Ta2O5 [Pmmn], +1% biaxial strain in the (001) plane / PET-OMAD-S (machine-learned potential) (remark: doubtful) / E_strain: 4.732 meV/atom / average in-plane normal stress (+ tensile, − compressive): 5.365 GPa